Computed values

Q: What does HSE06 give for a Co_Ti center in tetragonal perovskite BaTiO3 (remark: the perfect host is probably unstable at 0 K; less sure for a partly filled d or f shell; a charge may not be stable; the host's gap is unsure; this method missed its lab check)?
A: The transition level above valence band (-2/-3) is 3.27 eV and the transition level below conduction band (-2/-3) is 0.10 eV.

Q: What does DD-RSH-CAM give for a B_i center in β-Si3N4 in P63/m, #176 (remark: a lower state may be missing; this method missed its lab check)?
A: The transition level above valence band (+3/+2) is 1.78 eV and the transition level below conduction band (+3/+2) is 5.10 eV.

Task: estimate the PBEsol on r2SCAN geometries result for atomic Ru incorporated interstitially in a-C:H ([H] = 36 at.%) (mean over cells' lowest sites) (remark: not checked against measurements; the glass is a bond-switching model).
Answer: transition level above valence band (+1/0) 0.49 eV and transition level above valence band (0/-1) 1.95 eV

Q: What does DD-RSH-CAM give for H on As's site in zinc-blende AlAs in F-43m (remark: a charge may not be stable)?
A: The transition level above valence band (0/-1) is 1.78 eV, the transition level below conduction band (0/-1) is 0.45 eV, the transition level above valence band (-1/-2) is 1.97 eV and the transition level below conduction band (-1/-2) is 0.26 eV.

Q: What does DD-RSH-CAM give for a Sn_Al center in wurtzite AlN in P63mc, #186 (remark: this method missed its lab check)?
A: The transition level above valence band (+1/-1) is 5.16 eV and the transition level below conduction band (+1/-1) is 1.23 eV.

Q: What does G₀W₀@r2SCAN + r2SCAN relaxation energies give for a Ta_i center in rutile SnO2 in P42/mnm, #136 (remark: a lower state may be missing; spin-orbit coupling matters here, and is left out; less sure for a partly filled d or f shell; an unsure finite-size correction; the host's gap may be too narrow; not converged with the cell's size; not checked against measurements)?
A: The transition level above valence band (+5/+3) is 2.26 eV.

Task: estimate the dielectric-dependent range-separated hybrid r2SCAN result for interstitial Sn inside the layer in free-standing monolayer 1T-SnSe2 (remark: depends on the cell's size; the same atoms are lower as another defect; such values missed their lab check).
Answer: transition level above valence band (+1/0) 1.48 eV, transition level below conduction band (+1/0) 0.88 eV and transition level relative to the vacuum level (+1/0) -5.57 eV

Q: What does r²SCAN give for oxygen interstitial defect in a-In-Zn-O, In/Zn = 1/1 (at a site where it rests at charge 0 as a peroxide ion, with O bonded to Zn at 1.97 Å, In at 2.33 Å, In at 2.40 Å, and O bonded to In at 2.17 Å, Zn at 2.35 Å, In at 2.38 Å) (remark: a learned potential made the glass; not checked against measurements, and a related check on crystals missed; one site in one model)?
A: The transition level above valence band (0/-2) is 0.56 eV.

Q: What does DD-RSH-CAM give for interstitial Ru in ScAl7N8 in Cm (an ordered alloy) (remark: a lower state may be missing; not converged with the cell's size; less sure for a partly filled d or f shell; this method missed its lab check)?
A: The transition level above valence band (0/-1) is 4.30 eV, the transition level below conduction band (0/-1) is 1.71 eV, the transition level above valence band (-1/-2) is 5.17 eV and the transition level below conduction band (-1/-2) is 0.85 eV.

Task: estimate the DD-RSH-CAM result for Al on Mo's site in 2H-MoS2 in P63/mmc (remark: this method missed its lab check).
Answer: transition level above valence band (0/-1) 0.35 eV and transition level below conduction band (0/-1) 1.12 eV

Task: estimate the r²SCAN result for the (Nb_Hf + v_O) complex in monoclinic HfO2 in P21/c, #14 (on the O site with 3 Hf neighbours at a mean 2.08 Å, net spin 1 μB at charge +2 and 0 μB at charge +1) (remark: this method missed its lab check).
Answer: transition level above valence band (+2/+1) 2.78 eV and transition level below conduction band (+2/+1) 1.81 eV

Q: What does G₀W₀@r2SCAN + r2SCAN relaxation energies give for an As_i center in sinoite (Si2ON2) (remark: a lower state may be missing; an unsure finite-size correction; the host's gap may be too narrow; not converged with the cell's size; not checked against measurements)?
A: The transition level above valence band (+3/+2) is 0.87 eV, the transition level above valence band (+2/+1) is 2.25 eV and the transition level above valence band (-1/-3) is 5.57 eV.

Task: estimate the HSE06 result for Cu on Hf's site in HfZrO4 in Pc (net spin 1 μB at charge -2 and 0 μB at charge -3).
Answer: transition level above valence band (-2/-3) 3.96 eV and transition level below conduction band (-2/-3) 1.66 eV

Task: estimate the DD-RSH-CAM result for As on Mg's site in rutile MgF2 in P42/mnm (remark: the host's gap may be too wide).
Answer: transition level above valence band (-2/-3) 12.07 eV and transition level below conduction band (-2/-3) 2.14 eV

Task: estimate the r2SCAN with HSE06 band edges result for a H_i center in monoclinic B4C in Cm, #8 (remark: a lower state may be missing; the host's gap may be too narrow).
Answer: transition level above valence band (+1/-1) 2.34 eV and transition level below conduction band (+1/-1) 1.46 eV

Q: What does r2SCAN with HSE06 band edges give for As on O's site in MgAl2O4 spinel in Fd-3m (remark: the host's gap may be too narrow; this method missed its lab check)?
A: The transition level above valence band (+2/+1) is 2.74 eV, the transition level below conduction band (+2/+1) is 4.45 eV, the transition level above valence band (+1/0) is 3.72 eV, the transition level below conduction band (+1/0) is 3.46 eV, the transition level above valence band (0/-1) is 4.38 eV and the transition level below conduction band (0/-1) is 2.80 eV.

Q: What does DD-RSH-CAM give for Ru on As's site in As2Se3 in C2/m (on the 4i site with 6 Se neighbours at a mean 2.68 Å) (remark: may be too deep; less sure for a partly filled d or f shell; this method missed its lab check)?
A: The transition level above valence band (0/-1) is 0.57 eV and the transition level below conduction band (0/-1) is 0.37 eV.

Task: estimate the r2SCAN with HSE06 band edges result for a W_i center in rutile TiO2 in P42/mnm, #136 (remark: a lower state may be missing; spin-orbit coupling matters here, and is left out; less sure for a partly filled d or f shell; the host's gap is unsure).
Answer: transition level above valence band (+1/0) 2.92 eV and transition level below conduction band (+1/0) 0.46 eV

Q: What does DD-PBE0 on r2SCAN geometries give for an interstitial Bi atom in amorphous hydrogenated silicon carbonitride, a-SiCN:H, containing 39 at.% H (mean over cells' lowest sites) (remark: not checked against measurements; the glass is a bond-switching model)?
A: The transition level above valence band (+3/+2) is 0.67 eV, the transition level above valence band (+2/+1) is 1.24 eV, the transition level above valence band (+1/0) is 2.13 eV and the transition level above valence band (0/-1) is 3.47 eV.

Task: estimate the HSE06 result for nitrogen substituting for oxygen in amorphous InGaZnO4 generated with a cooling rate of 270 K/ps (at an O site originally bonded to Zn at 1.89 Å, Zn at 1.95 Å, Zn at 2.10 Å, In at 2.17 Å) (remark: a learned potential made the glass; not checked against measurements, and a related check on crystals missed; one site in one model).
Answer: transition level above valence band (+1/-1) 1.42 eV

Task: estimate the r²SCAN result for an extra Al atom in amorphous HfO2 (mean over cells' lowest sites) (remark: not checked against measurements; a learned potential made the glass; charge or spin leaves the guest in some cells; a charge between them is left out, as it didn't stay on the guest).
Answer: transition level above valence band (+3/+1) 3.36 eV

Q: What does rev-vdW-DF2 give for an extra S atom at an in-layer interstitial site of free-standing ML 2H-WS2 at 4% tensile biaxial strain (remark: the same atoms are lower as another defect; such values missed their lab check)?
A: The transition level above valence band (+1/0) is -0.23 eV, the transition level below conduction band (+1/0) is 1.23 eV and the transition level relative to the vacuum level (+1/0) is -5.96 eV.

Task: estimate the r2SCAN with HSE06 band edges result for a Mo_i center in B20 RuSi (remark: an unsure finite-size correction; a lower state may be missing; spin-orbit coupling matters here, and is left out; less sure for a partly filled d or f shell; a level near a band edge may be too shallow; a charge may not be stable; this method missed its lab check).
Answer: transition level above valence band (+3/+2) 0.24 eV and transition level below conduction band (+3/+2) 0.50 eV

Q: What does r²SCAN give for Se on O's site in alpha-Al2O3 in R-3c (net spin 1 μB at charge +5 and 0 μB at charge +4) (remark: it has rearranged away from the named sites; an unsure charge correction; this method missed its lab check)?
A: The transition level above valence band (+5/+4) is 0.37 eV and the transition level below conduction band (+5/+4) is 6.78 eV.